First-principles data

We ran r2SCAN meta-GGA on Sr2MgAg2Zn (space group Ibam) and found that its interband ε2 at 0.5 eV is 70, its interband ε2 at 0.75 eV is 33, its interband ε2 at 1 eV is 30, its interband ε2 at 1.25 eV is 19, its interband ε2 at 1.5 eV is 18 and its interband ε2 at 2 eV is 12.
When Zr2Rh5GaB2 (space group P4/mbm) is calculated with r2SCAN meta-GGA, the interband ε2 at 3 eV is 18 and the interband ε2 at 5 eV is 14.
When Y5Rh2Pt2 (space group Cmce) is calculated with r2SCAN meta-GGA, the interband ε2 at 3 eV is 15 and the interband ε2 at 5 eV is 5.8.
We ran r2SCAN meta-GGA on V5Mo (space group P-3m1) and found that its interband ε2 at 0.5 eV is 155, its interband ε2 at 0.75 eV is 96, its interband ε2 at 1 eV is 47, its interband ε2 at 1.25 eV is 30, its interband ε2 at 1.5 eV is 27 and its interband ε2 at 2 eV is 24.
When Nb4SnC2P (space group P-6m2) is calculated with r2SCAN meta-GGA, the interband ε2 at 3 eV is 14 and the interband ε2 at 5 eV is 13.
When Pt2ZnIn2 (space group Immm) is calculated with r2SCAN meta-GGA, the interband ε2 at 0.5 eV is 39, the interband ε2 at 0.75 eV is 26, the interband ε2 at 1 eV is 25, the interband ε2 at 1.25 eV is 15, the interband ε2 at 1.5 eV is 10 and the interband ε2 at 2 eV is 7.8.
We ran r2SCAN meta-GGA on ThIrGa (space group P-62m) and found that its interband ε2 at 3 eV is 17 and its interband ε2 at 5 eV is 15.
When Ti4AgIn3 (space group I4/mmm) is calculated with r2SCAN meta-GGA, the interband ε2 at 0.5 eV is 27, the interband ε2 at 0.75 eV is 43, the interband ε2 at 1 eV is 41, the interband ε2 at 1.25 eV is 28, the interband ε2 at 1.5 eV is 24 and the interband ε2 at 2 eV is 19.
We ran r2SCAN meta-GGA on Sc2Cu3Ga4 (space group Cmce) and found that its interband ε2 at 0.5 eV is 120, its interband ε2 at 0.75 eV is 59, its interband ε2 at 1 eV is 39, its interband ε2 at 1.25 eV is 34, its interband ε2 at 1.5 eV is 23 and its interband ε2 at 2 eV is 15.
When LaPt4Zn (space group P-6m2) is calculated with r2SCAN meta-GGA, the interband ε2 at 0.5 eV is 45, the interband ε2 at 0.75 eV is 49, the interband ε2 at 1 eV is 40, the interband ε2 at 1.25 eV is 41, the interband ε2 at 1.5 eV is 27 and the interband ε2 at 2 eV is 20.
When SrAg2SnGe (space group I4mm) is calculated with r2SCAN meta-GGA, the interband ε2 at 3 eV is 12 and the interband ε2 at 5 eV is 6.5.
We ran r2SCAN meta-GGA on HfGeAs (space group P4/nmm) and found that its interband ε2 at 0.5 eV is 28, its interband ε2 at 0.75 eV is 23, its interband ε2 at 1 eV is 21, its interband ε2 at 1.25 eV is 15, its interband ε2 at 1.5 eV is 11 and its interband ε2 at 2 eV is 14.
We ran r2SCAN meta-GGA on TiMn (space group Pm-3m) and found that its interband ε2 at 3 eV is 20 and its interband ε2 at 5 eV is 10.
We ran r2SCAN meta-GGA on Sc6AlP2Se3 (space group C2/m) and found that its interband ε2 at 3 eV is 8.0 and its interband ε2 at 5 eV is 8.4.
We ran r2SCAN meta-GGA on Rh3SnB (space group P4/mbm) and found that its interband ε2 at 0.5 eV is 33, its interband ε2 at 0.75 eV is 30, its interband ε2 at 1 eV is 32, its interband ε2 at 1.25 eV is 24, its interband ε2 at 1.5 eV is 30 and its interband ε2 at 2 eV is 30.
When In2Ga3 (space group R-3m) is calculated with r2SCAN meta-GGA, the interband ε2 at 0.5 eV is 250, the interband ε2 at 0.75 eV is 154, the interband ε2 at 1 eV is 108, the interband ε2 at 1.25 eV is 63, the interband ε2 at 1.5 eV is 38 and the interband ε2 at 2 eV is 18.
We ran r2SCAN meta-GGA on Ba2Pt4GaSb3 (space group P-4m2) and found that its interband ε2 at 0.5 eV is 46, its interband ε2 at 0.75 eV is 38, its interband ε2 at 1 eV is 26, its interband ε2 at 1.25 eV is 18, its interband ε2 at 1.5 eV is 17 and its interband ε2 at 2 eV is 13.
When ScMg2Au (space group Cmcm) is calculated with r2SCAN meta-GGA, the interband ε2 at 3 eV is 8.3 and the interband ε2 at 5 eV is 5.4.
We ran r2SCAN meta-GGA on Mg4Pd15Sb (space group P4/mmm) and found that its interband ε2 at 3 eV is 11 and its interband ε2 at 5 eV is 5.1.
We ran r2SCAN+U+rVV10 on K2NiBr6 (space group Fm-3m) and found that its interband ε2 at 0.5 eV is 19, its interband ε2 at 0.75 eV is 16, its interband ε2 at 1 eV is 8.0, its interband ε2 at 1.25 eV is 2.0, its interband ε2 at 1.5 eV is 0.98 and its interband ε2 at 2 eV is 0.71.
We ran r2SCAN meta-GGA on Y6In5Ga (space group Cmmm) and found that its interband ε2 at 3 eV is 11 and its interband ε2 at 5 eV is 5.9.
We ran r2SCAN meta-GGA on Rh2HfAl (space group P4/mmm) and found that its interband ε2 at 0.5 eV is 13, its interband ε2 at 0.75 eV is 17, its interband ε2 at 1 eV is 19, its interband ε2 at 1.25 eV is 24, its interband ε2 at 1.5 eV is 23 and its interband ε2 at 2 eV is 14.
When Cu5AgAu2 (space group Pbam) is calculated with r2SCAN meta-GGA, the interband ε2 at 3 eV is 7.0 and the interband ε2 at 5 eV is 4.8.
We ran r2SCAN meta-GGA on LaTcNiSi2 (space group I-4m2) and found that its interband ε2 at 0.5 eV is 42, its interband ε2 at 0.75 eV is 26, its interband ε2 at 1 eV is 18, its interband ε2 at 1.25 eV is 20, its interband ε2 at 1.5 eV is 22 and its interband ε2 at 2 eV is 16.